Calculated properties

| Compound | Symmetry | Functional | Average electron effective mass [m₀] |
|---|---|---|---|
| Al2 Ga4 In1 N8 Y1 | Pm | DFT-PBEsol | 0.19 |
| Al2Ga4P3As3 | Cm | DFT (LDA) | 0.15 |